First-principles data

Formula & System & Method & Fe–O(hydroxo) bond length [Å] \\
\hline
aqueous [Fe(OH)4]⁻ ion & tetrahedral, sextet & B3LYP-D4/C-PCM with no outer waters & 1.895 \\